Calculated properties

DFT (PBEsol) run on FeCoB (space group Fmmm) finished: electronic density of states near the Fermi level (within about 0.2 eV) = 0.814 states/eV per atom, spin polarization ratio near the Fermi energy = -19.01 %, maximum atom-resolved spin moment = 1.740 Bohr magnetons
DFT (PBE) run on hcp copper, (0001) surface plane, film 4.1 angstroms in thickness finished: electronic density of states near the Fermi level (within about 0.2 eV) = 0.349 states/eV per atom
DFT (PBE) run on CoSi2, (110) film, about 10 Å thick, with Ni for the outermost Co finished: electronic density of states near the Fermi level (within about 0.2 eV) = 0.452 states/eV per atom, spin polarization ratio near the Fermi energy = -14.64 %, maximum atom-resolved spin moment = 0.262 Bohr magnetons
DFT (PBE) run on Au (gold) (space group Fm-3m, No. 225), (110) surface plane, film 13.2 angstroms in thickness finished: electronic density of states near the Fermi level (within about 0.2 eV) = 0.326 states/eV per atom
r2SCAN meta-GGA run on Ca3Sr (space group Pm-3m) finished: electronic density of states near the Fermi level (within about 0.2 eV) = 1.226 states/eV per atom
DFT-LDA run on ZrCl (zirconium monochloride) (space group R-3m, No. 166), freestanding sheet, 3L (remark: doubtful) finished: electronic density of states near the Fermi level (within about 0.2 eV) = 0.252 states/eV per atom
rVV10 run on dhcp cobalt, (0001) surface plane, film 18.2 angstroms in thickness finished: electronic density of states near the Fermi level (within about 0.2 eV) = 0.903 states/eV per atom, spin polarization ratio near the Fermi energy = -65.73 %, maximum atom-resolved spin moment = 1.712 Bohr magnetons
DFT (PBE) run on CrTaO4 (chromium tantalate) (space group Cmmm, No. 65), (010) surface plane, film 13.1 angstroms in thickness finished: electronic density of states near the Fermi level (within about 0.2 eV) = 0.115 states/eV per atom, spin polarization ratio near the Fermi energy = 99.98 %, maximum atom-resolved spin moment = 2.800 Bohr magnetons